First-principles data

MoCl5 adsorbed on Mo(110) precovered with 5.3 CO per nm², 1.12 nm² cell / rev-vdW-DF2 (remark: this method missed its lab check on clean surfaces; an adsorbed state may be short-lived; it may split as it lands) / E_ads (negative if bound) -5.70 eV / change in adsorption energy relative to the clean surface (positive = weaker binding) 0.63 eV
bare Ge(100) slab with p(2×2) dimer buckling, Cl atom (in Cl3Ti; bonded to Ti, and to Ge of the surface) of the adsorbed product of the step TiCl4 → TiCl3* + Cl*, coverage 0.78 per nm² / PBEsol ΔSCF on r2SCAN+rVV10 geometries (remark: not checked against measurements; the product may have lower forms) / ΔBE(Cl 2p3/2) vs. Cl bonded to Ti in TiCl4(g) -2.05 eV
bare β-Ga2O3(010), surface Ga atom (bonded to 4 O, and to Cl of the adsorbate; 0.3 Å below the adsorbate-free surface's top heavy atom) beside reacted HfCl4 (split into Cl3Hf (on Ga and O) and Cl (on Ga)), coverage 0.73 per nm² / r2SCAN on r2SCAN+rVV10 geometries (remark: the surface is metastable, as it has a lower form; other products may be lower) / ground-state q_Bader(Ga) 1.89 e / Bader charge on core-ionised Ga, counting the hole's positive charge 2.25 e
amorphous GaZnO_x (Ga/Zn = 1/1), Zn atom (bonded to 4 O at 1.97 to 2.08 Å), defect-free, quenched sample 7 / DFT-r2SCAN (remark: such values missed their lab check; a learned potential made the glass) / ⁶⁷Zn NQCC (C_Q) 25.7 MHz / quadrupole asymmetry parameter η 0.60
In-Ga-Zn oxide (amorphous, 4:1:1 metal atomic ratio), O atom (neighbours Ga at 1.83 Å (which has 4 O), Zn at 1.95 Å (4 O), In at 2.08 Å (6 O); 1.52 Å from the defect) at an O vacancy (charge +2; the missing O was bonded to 2 In and 1 Ga; nearest metals Ga at 2.2 Å, In at 2.3 Å, In at 2.4 Å, Zn at 3.0 Å and In at 3.0 Å) / LAK on r2SCAN geometries (remark: such values missed their lab check; a learned potential made the glass; includes a lasting rearrangement of the glass) / ¹⁷O quadrupole coupling constant (C_Q) 4.24 MHz / quadrupole asymmetry parameter η 0.33
In-Ga-Zn oxide (amorphous, 1:2:1 metal atomic ratio), In atom (bonded to 5 O; 3.28 Å from the defect) at an O vacancy (charge 0; the missing O was bonded to 2 In, 1 Ga and 1 Zn; nearest metals Zn at 1.7 Å, In at 2.1 Å, In at 2.1 Å, Ga at 2.5 Å and In at 3.3 Å) / LAK on r2SCAN geometries (remark: such values missed their lab check, which had only other elements; a learned potential made the glass) / C_Q(¹¹⁵In) -108 MHz
initially bare In0.5Ga0.5As(110), after adsorbing 12.3 Cl per nm², removal of one surface atom as AsCl3(g), 1.46 nm² cell / rev-vdW-DF2//r2SCAN+rVV10 (remark: not checked against measurements; a rebuilt layer, which a real surface needn't reach; an upper bound; the alloy is an ordered stand-in) / E_removal (easiest site found, any ligands from the surface) 2.38 eV
wurtzite BeO in P63mc, Er on Be's site / DFT-r2SCAN (remark: may be far off, from a poor partition) / QTAIM charge of the Er atom with the defect in the +1 charge state 2.07 e / QTAIM charge of the Er atom with the defect in the 0 charge state 1.57 e / QTAIM charge of the Er atom with the defect in the -1 charge state 1.72 e / QTAIM charge of the Er atom with the defect in the -2 charge state 1.29 e / QTAIM charge of the Er atom with the defect in the -3 charge state 1.39 e
hydroxylated monoclinic HfO2(-111) surface (2.3 terminal OH/nm², 2.3 bridging OH/nm²), surface O atom (bonded to 3 Hf, and to Ge of the adsorbate; 1.4 Å below the adsorbate-free surface's top heavy atom) beside reacted GeCl4 (split into Cl3Ge (on Hf and O) and Cl (on Hf)), coverage 0.76 per nm² / r2SCAN+rVV10 (remark: other products may be lower) / smallest bonded O–Hf distance 2.22 Å / largest bond length d(O–Hf) 2.25 Å / O–Ge(ads) bond length 2.01 Å
pristine m-ZrO2(-111), ordered monolayer of the thiol C6HF5S (R-SH → RS* + H*, R = pentafluorophenyl, H* on a surface anion), 3.38 molecules per nm², 3 per cell / r2SCAN+rVV10 on rev-vdW-DF2 geometries (remark: not checked against measurements) / SAM formation energy per molecule vs the unfunctionalized surface and gas-phase precursor (negative if exothermic) -1.86 eV
surface reaction O2(ad) → 2 O(ad) on Rh(111) with coadsorbed PF3 (3.0 nm⁻²), 1.01 nm² cell / r2SCAN+rVV10//rev-vdW-DF2 (remark: not checked against measurements; the slab's lower magnetic state isn't used) / ΔE_rxn (species adsorbed separately) -2.79 eV
the reaction cyclo[CH(Si)CHCHCHCH]* → (Cp)* + Si* on Si-terminated HfSi(210) (axes b < c < a) / rev-vdW-DF2 (remark: this method missed its lab check; the barrier may be too low, as DFT didn't follow the whole path) / transition-state energy relative to the adsorbed reactant 0.25 eV
Si(100)-(2×1), with one OH and one H on each dimer, and every OH on the same side of the row, surface O atom (bonded to H and Si, and to Ti of the adsorbate; level with the adsorbate-free surface's top heavy atom) beside intact adsorbed Ti(OMe)4, coverage 0.85 per nm² / r2SCAN on r2SCAN+rVV10 geometries (remark: the surface is metastable, as it has a lower form; at best metastable, as a reacted form is lower) / ground-state q_Bader(O) -1.46 e / Bader charge on core-ionised O, counting the hole's positive charge -0.90 e
In-Ga-Zn oxide (amorphous, 5:1:6 metal atomic ratio), Zn atom (neighbours O at 1.97, 2.01 and 2.01 Å; H at 1.66 Å; nearest metal Zn at 2.85 Å; 1.66 Å from the defect) at an O vacancy holding two H (charge 0; as two H on metals; the missing O was bonded to 4 Zn; nearest metals Zn at 1.9 Å, Zn at 1.9 Å, Zn at 1.9 Å, Zn at 2.2 Å and Ga at 3.5 Å) / LAK ΔSCF on r2SCAN geometries (remark: not checked against measurements; a learned potential made the glass) / Zn 2p core-level shift (CLS) from the mean Zn binding energy in the pristine film 0.37 eV
reaction Ir(CH2CHCHCH2)(Cp)* → Ir(cyclo[CCHCHCHCH])(CH2CHCHCH2)* + H* on Ir(111) precovered with 7.4 O per nm², 1.61 nm² cell / rev-vdW-DF2 (remark: this method missed its lab check on clean surfaces' barriers; any barrier to entering the layer is left out) / transition-state energy relative to the gas-phase reactant -0.70 eV
P diffusion along the Cu(111)/Si-terminated 3C-SiC(111) coincidence interface, matched at 13:9 surface cells, rotated by 13.9°, SiC strained by -1.4% and -1.4% / DFT-PBEsol (remark: the same calculation in r2SCAN missed its lab check; an idealized interface; may depend on the cell's width) / diffusion barrier of the P interstitial or interstitialcy along [-101] 0.80 eV / diffusion barrier of the P interstitial or interstitialcy along [1-21] 0.80 eV
wurtzite GaN in P63mc, B on Ga's site next to F on N's site, charge +1, spin 1/2, about C1 symmetry, nucleus: N with 4 Ga at 1.94 to 1.96 Å, 1.96 Å from the atom with the most spin / r2SCAN on HSE06 geometries (remark: this charge is never the stable one) / ¹⁴N NQCC 0.29 MHz / N↑ − N↓ in the atom's Voronoi cell 0.051 electrons
complex of hydrogen with silicon-site gold close to where Si4O5N2 meets (001)-oriented Si, 3.4 Å into the Si from interface 1 / DFT-HSE06 (remark: one site in one model) / net spin polarization N↑ − N↓ in charge state 0 0.00 μB
decomposition of adsorbed Ti(HI)(NH)I3 to adsorbed Ti(NH)I3 and adsorbed HI on N/Ti-terminated TiN(100) / harmonic transition-state theory on RPBE//rev-vdW-DF2 (remark: a lower minimum than the products' lies just after the saddle) / log10 kb (s⁻¹ per site, unit coverages) at 300 °C 12.6
clean (001) surface of InAs in the β2(2×4) structure, reaction PH3(g) → PH2* + H* (dissociative adsorption; PH2 goes to the In atom and H to the As atom) at a threefold atom at the trench's edge and the dimer atom that it bears (bare In and bare As), 2.96 nm² cell / rev-vdW-DF2//r2SCAN+rVV10 (remark: not checked against measurements) / adsorption energy before reaction, E(adsorbed) − E(separated) -0.53 eV / reaction energy with the separated reactants as the zero of energy, to the product -0.41 eV
adsorbed Ni monomer on compressively strained Pt(111) (1.5%, biaxial) / RPBE (remark: not checked against measurements) / lowest hopping diffusion barrier 0.216 eV
PtAl2 in Fm-3m, no. 225, F_i defect, under 1 bar of F2, if no compound forms / RPBE on rescaled r2SCAN geometries (remark: not checked against measurements; the lowest interstitial has a host atom off its site, which may take a high barrier to reach; in the undisturbed crystal it would dissolve less, bind to vacancies more strongly and perhaps move faster; beyond the dilute limit, so only a formal value) / common logarithm of the equilibrium F-to-host atom ratio in solid solution at 100 °C 21.5 / common logarithm of the equilibrium F-to-host atom ratio in solid solution at 400 °C 10.5 / common logarithm of the equilibrium F-to-host atom ratio in solid solution at 800 °C 5.5
Ti5Si3 in P6_3/mcm, no. 193, N_i defect, under 1 bar each of NH3 and H2, if no compound forms / PBEsol on rescaled r2SCAN geometries (remark: not checked against measurements; beyond the dilute limit, so only a formal value) / common logarithm of the equilibrium N-to-host atom ratio in solid solution at 100 °C 43.1 / common logarithm of the equilibrium N-to-host atom ratio in solid solution at 400 °C 24.1 / common logarithm of the equilibrium N-to-host atom ratio in solid solution at 800 °C 15.5
amorphous In-Ga oxide (In:Ga = 1:1), random O atom, defect-free / LAK with a full core hole on r2SCAN geometries (remark: such values missed their lab check; a learned potential made the glass) / highest O K-edge XAS centroid among 64 sites (528–548 eV window, 1 eV broadening, aligned to the experimental peak of ZnO) 539.05 eV / 1-standard-deviation spread in the center of gravity of the O K-edge absorption spectrum over 64 sites 0.27 eV / centroid of the O K-edge X-ray absorption spectrum from 528 to 548 eV, broadened by 1 eV, aligned to the experimental peak of ZnO and averaged over the 15 O sites coordinated by 2 In and 1 Ga 538.52 eV / centroid of the O K-edge X-ray absorption spectrum from 528 to 548 eV, broadened by 1 eV, aligned to the experimental peak of ZnO and averaged over the 12 O sites coordinated by 2 In and 2 Ga 538.64 eV / 7-site mean of the normalised first moment M1/M0 of the O K-edge XAS for absorbers bonded to 3 In (528–548 eV integration window, 1 eV broadening, calibrated against the measured ZnO peak) 538.16 eV / centroid of the O K-edge X-ray absorption spectrum from 528 to 548 eV, broadened by 1 eV, aligned to the experimental peak of ZnO and averaged over the 6 O sites coordinated by 3 In and 1 Ga 538.41 eV
amorphous InZnO_x (In/Zn = 1/2), Zn atom (bonded to 4 O; to 5 O without the defect; 2.33 Å from the defect) at an O vacancy holding one H (charge +1; as H on metal; the missing O was bonded to 2 In and 2 Zn; nearest metals Zn at 1.9 Å, In at 2.0 Å, Zn at 2.3 Å, In at 2.4 Å and Zn at 3.3 Å) / LAK on r2SCAN geometries (remark: such values missed their lab check; a learned potential made the glass) / ⁶⁷Zn NQCC (C_Q) 20.4 MHz
zinc-blende GaP in F-43m, vacancy of P, net spin 1 μB at charge +2 and 0 μB at charge +1 / DD-r2SCAN (remark: one charge is never the lowest (negative U); from an extrapolated curve; such values missed their lab check) / Franck–Condon shift dFC in charge state +2, from the geometry of charge state +1 0.67 eV / Huang–Rhys factor on the q = +2 potential energy surface, starting from the q = +1 structure 64
In-Ga-Zn oxide (amorphous, 1:3:6 metal atomic ratio), O atom (bonded to 2 In and 2 Zn; 3.19 Å from the defect) at an O vacancy with one H 2.4 Å away (charge -1; as H on metal; the missing O was bonded to 2 In, 1 Ga and 1 Zn; the metals nearest to the vacant site are In at 1.7 Å, Ga at 1.9 Å, Zn at 2.3 Å, In at 2.6 Å and Zn at 3.4 Å) / DFT-r2SCAN (remark: such values missed their lab check; a learned potential made the glass; it may ionize in a larger cell; metals trap two of the electrons, and in HSE06 such forms are almost never as stable as charge +1) / ¹⁷O quadrupole coupling constant (C_Q) -1.32 MHz / quadrupole asymmetry parameter η 0.52
outward diffusion of O at the Ru(0001) surface, the most weakly bound atom of an adsorbed layer of 10.5 O atoms/nm² (6 per cell), with the others left on the surface, from its most stable site 2.15 to 4.3 Å deep to that up to 2.15 Å deep / r2SCAN+rVV10 on rescaled rev-vdW-DF2 geometries (remark: not checked against measurements) / overall energy barrier without zero-point correction 1.36 eV
pre-reaction complex of the gas-phase protolysis Ta(NH2)2Br3 + NH3 → Ta(NH2)3Br2 + HBr, singlet / r2SCAN-D4//ωB97X-D3(BJ) (remark: not checked against measurements) / enthalpy relative to the separated reactants at 298 K -100.5 kJ/mol
diamond (C), N_C–O_C pair, charge 0, Cs symmetry, atom: the defect's N, with 3 C as neighbours / RPBE at r2SCAN's lattice / largest wavenumber from the one-atom partial Hessian (rest of the lattice frozen) 987 cm⁻¹
4H-SiC in P6_3mc, no. 186, C-site S paired with Si-site vanadium, 4H polytype, charge +1, spin 1, on the quasi-cubic site of C and the quasi-cubic site of Si, about C3v symmetry, nucleus: Si with 3 C at 1.84 to 1.85 Å and 1 S at 2.18 Å, 3.73 Å from the atom with the most spin, mean of 3 alike / DFT-HSE06 / N↑ − N↓ in the atom's Voronoi cell 0.009 electrons / Ns↑ − Ns↓ in the atom's PAW sphere 0.001 electrons / p-orbital spin population in the atom's PAW sphere 0.004 electrons / integrated d spin density inside the atomic PAW sphere 0.001 electrons
transfer of one chlorine atom from SiHCl3* to the surface, leaving SiHCl2*, on Ni/Si-terminated NiSi(111) at an initial coverage of 7.8 Ni* per nm², 1.16 nm² cell / harmonic transition-state theory on RPBE//rev-vdW-DF2 (remark: only an estimate, as no saddle converged) / log10 of the reactive sticking coefficient at 300 °C -1.3